At the PBEsol level, Al3BN2As2 (Cm, monoclinic) shows a formation energy of -0.55 eV/atom. At the rigid-ion Morse (force field) level, Ruddlesden–Popper Sr3Ti2O7 (I4/mmm) (-1.6% biaxial strain in the (001) plane) shows an energy relative to the unstrained cell of 4.712 meV/atom and a mean in-plane stress, positive in tension of -3.724 GPa. At the PBEsol level, TiCo7 (Fm-3m, cubic) shows a density of states within about 0.2 eV of the Fermi level of 1.224 states/eV per atom, a spin polarisation near the Fermi level of -46.67 %, a shear modulus (Hill average) of 103.8 GPa, a Young's modulus (Hill average) of 268.8 GPa, an elastic constant C11 of 296.5 GPa and an elastic constant C12 of 180.0 GPa. According to Stillinger-Weber (force field), CdHg4Se4Te (Imm2) has a bulk modulus of 49 GPa. At the MACE-MPA-0 (machine-learned potential) level, SrSc2HfO6 (R-3) shows a shear modulus (Hill average) of 50.83 GPa, a Young's modulus (Hill average) of 128.6 GPa, an elastic constant C11 of 242.6 GPa, an elastic constant C12 of 77.77 GPa, an elastic constant C13 of 29.53 GPa and an elastic constant C33 of 123.0 GPa. According to HSE06, Sc3Se2S (Immm, orthorhombic) (+2% axial strain along [001] at fixed cross-section) has a lowest optical phonon at the zone centre (negative if imaginary) of 96.73 cm⁻¹. According to HSE06, Ag3LuBr6 (R3, rhombohedral) (at the lattice parameters of Na3LuBr6) has a calculated band gap of 3.44 eV. According to PBEsol, CaSb (P63/mmc, hexagonal) (remark: without LO-TO splitting) has a highest zone-center phonon of 184 cm-1.